Calculated properties

BEEF-vdW gives MgSc2SiO6 (R-3) a cell volume per atom of 10.2 A^3/atom.

HSE predicts that Ta4TiVN6 (P-6) has a formation energy from the elements of -1.33 eV per atom.